Simulation summary

B3LYP-D4/C-PCM predicts that the second transition state in the aqueous cleavage of the Zn-O bond of Zn(OH)(H2O)2-OSn(OH)3 (a cluster model of an oxide of In, Ga, Zn or Sn, such as IGZO or ITO) by H2O2 (keeping its O-O bond) (3 further explicit waters, etchant at 1 mol/L, a path on which the metal first binds the new group; at this point: H transfer) has a Zn-O distance (bond to the leaving group) of 2.043 Å and a magnitude of the imaginary frequency of 535 cm-1.